Simulation summary

Q: What does r²SCAN+rVV10 give for the reaction Co(CO)3(NO) → O* + C3CoNO3* on pristine (100) surface of TiN (1.16 nm² supercell) (remark: not checked against measurements; other bonds change too)?
A: The reaction energy (from the separated reactants to the adsorbed products, with the surface annealed) is -3.50 eV.

Q: What does transition-state theory on rev-vdW-DF2//r²SCAN+rVV10 give for the reaction Hf(NO3)4 → Hf(NO3)3* + NO3* at a full inhibitor layer of acetic acid (bound by AcOH + OH* → C2H3O2* + H2O; 6.7 per nm²), less one molecule per cell, on amorphous HfO₂ with 6.7 OH per 100 Å² of surface (supercell area 1.19 nm², p_gas = 10 Pa) (remark: not checked against measurements; an unconfirmed saddle; one patch of a glass that a learned potential made; the product can fall back, so it assumes a further step that takes 1 s; with estimated vibrations)?
A: The log10 of the net rate per site in s⁻¹, ignoring competing reactions (150 °C) is -17.7, the log10 of the net rate per site in s⁻¹, ignoring competing reactions (250 °C) is -17.4 and the log10 of the net rate per site in s⁻¹, ignoring competing reactions (350 °C) is -17.2.

Q: What does r²SCAN+rVV10 give for WCl5 adsorbed on a full inhibitor layer of aniline (bound by aniline → C6H6N* + ½ H2; 2.7 per nm²), less one molecule per cell, on bare W(110) (1.48 nm² cell)?
A: The shortest distance from the molecule's Cl to the surface's W is 2.46 Å, the shortest distance from the molecule's W to the surface's W is 2.64 Å, the height of the precursor's W above the undisturbed layer's top heavy atom is 0.0 Å and the net Bader charge of the adsorbed molecule is -1.84 e.

Q: What does transition-state theory on r²SCAN+rVV10 give for the reaction O-H* + Si(NCO)4 → O-Si(NCO)3* + HNCO on amorphous SiO₂ with a methylated surface, used as a model of SiOCH, having 2.8 Si-CH₃ and 1.4 OH per square nanometer (supercell area 1.45 nm², p_gas = 10 Pa) (remark: this method missed its lab check on sticking probabilities; one patch of a glass that a learned potential made; the slab may have a lower form)?
A: The Arrhenius activation energy of the reaction from the adsorbed state (250 °C) is 1.37 eV, the log10 of the prefactor of the reaction from the adsorbed state in s⁻¹ (250 °C) is 12.8, the log10 of the rate constant of the reaction from the adsorbed state in s⁻¹ (250 °C) is -0.4, the log10 of the reverse rate constant in s⁻¹ (250 °C) is -4.5 and the log10 of the reaction probability per collision (250 °C) is -12.0.

Task: estimate the transition-state theory on r²SCAN+rVV10 result for the reaction HfCp2Me2 → Hf(C5H5)Me2* + C5H5* (HfCp2Me2 = bis(cyclopentadienyl)dimethylhafnium) at a full inhibitor layer of butanethiol (bound by BuSH → C4H9S* + ½ H2; 5.7 per nm²) on clean (0001) facet of Ru (supercell area 1.57 nm², p_gas = 10 Pa) (remark: not checked against measurements; a surface atom is drawn up, over an unknown barrier; from a constrained structure, not a true saddle; with estimated vibrations).
Answer: log10 of the prefactor of the reaction from the adsorbed state in s⁻¹ (250 °C) 10.6 and log10 of the rate constant of the reaction from the adsorbed state in s⁻¹ (250 °C) -51.4